First-principles data

PET-OMAD-S (machine-learned potential) predicts that Zn2MgCdTe4 (space group #6) has a volume of 31 Å³ per atom. PBE+D3 predicts that ZnSiN2 (space group #156) has a conduction-band effective mass of 0.24 m0. RPBE predicts that a 2D sheet of Al4PN3 has a CBM depth below vacuum of 3.2 eV. GGA-PBEsol predicts that a (100)-oriented T′-CuLa2O4 surface (space group #139) (slab thickness = 7.9 Å) has a calculated band gap E_g of 0.0 eV. GGA-PBE gives CuGdAs2 (space group #129) a formation energy per atom of -0.8 eV/atom. r²SCAN predicts that a neutral tantalum-on-vanadium antisite defect (Ta_V) in VTa2B6 (space group #166) (supercell size: 36 atoms, reference: pure elements) has a ΔE_f of 0.2 eV. r²SCAN gives NiAs-type CuSn (space group #194) a DOS within ~0.2 eV of E_F of 0.312 states/eV per atom and a mean Fermi velocity ⟨v_F⟩ of 11.95 10⁵ m/s. LDA gives a neutral In vacancy in InGa2P3 (space group P63mc) (36-atom cell) a largest local spin magnetic moment μ_spin of 0.632 μB.